DFT results

compound & space group & case & method & remark & result \\
\hline
K₄Ag₂SbBi & No. 38 & neutral point defect V(K) (site 2 of 2), 32 atoms per supercell & MS1 & doubtful & total spin magnetic moment of the cell 0.497 μ_B; highest spin magnetic moment among all atomic sites 0.071 μ_B \\
ScYCSe & No. 186 & neutral point defect V(Se), vs. pure elements, 32 atoms/cell & PBEsol & - & formation enthalpy 3.66 eV \\
Y5PdIn4 & P4/mmm & - & r²SCAN+D3(BJ) & - & atomic volume 25.0 Å³ per atom \\
MnFe2CoNi6 & P21/m & - & HSE06 & - & magnetic moment per atom 1.67 Bohr magnetons per atom \\
rhombohedral Bi₂Te₃ & - & point defect Na(Bi), 1-in-14 replacement & rVV10 & - & substitution energy -0.01 eV \\
ZnMn₂C & No. 166 & point defect N(C), 1-in-7 replacement & r2SCAN & - & N(E) within ~0.4 eV of EF 0.449 states/eV per atom; spin polarization near the Fermi level -28.06 %; highest spin magnetic moment among all atomic sites 2.628 μ_B \\
BiSc₄SbS₂ & No. 15 & - & PET-OMAD-S (machine-learned potential) & - & transverse elastic wave velocity in the polycrystal 2.793 km s⁻¹; Debye temperature (elastic) 332.4 K \\
Ta₃Si₂ & No. 127 & neutral point defect Oᵢ, 30 atoms per supercell & vdW-DF3-opt2 & - & N(E) within ~0.4 eV of EF 0.524 states/eV per atom \\
ScSb3Se4Te2 & Pm & sheet, 2 layers & LDA & doubtful & ionisation energy 4.16 eV \\
TaAu5 & P4/mmm & (110) surface, 4.1 Å film & r2SCAN & - & mean nearest-neighbor separation 2.818 Å; geometric slab thickness excluding atomic radii 2.127 Å; shortest nearest-neighbor distance 2.724 Å \\
Pb₂BaF₅I & No. 129 & - & PET-OMat-S+D3(BJ) (machine-learned potential) & - & atomic volume 20.5 Å³ per atom \\
NiCu₃Se₄ & No. 215 & - & AM05 & - & ΔHf 0.00 eV atom⁻¹ \\